{"formula": "Mo(110) + 3.6 Cl/nm² (adsorbed on the bare surface)", "case": "cell area 0.84 nm²", "xc": "r²SCAN+rVV10", "remark": "from a provisional projection", "⟨ICOHP⟩ of Cl–Mo bonds, added Cl bound to 3 Mo [eV]": -2.03, "average Cl–Mo ICOBI of added Cl atoms coordinated to 3 Mo": 0.29}